{"formula": "Ti2N", "sg": "P42/mnm", "case": "dissolved Mo, rich limits set by the pure elements or spontaneous vacancies, ignoring other compounds", "xc": "optB86b-vdW on r2SCAN geometries", "remark": "not checked against measurements; a lower, disordered structure isn't counted; this route is in doubt", "equilibrium activation energy of diffusion as an interstitial, from its most stable site (Ti-rich) [eV]": 4.76, "equilibrium activation energy of diffusion as an interstitial, from its most stable site (N-rich) [eV]": 6.94}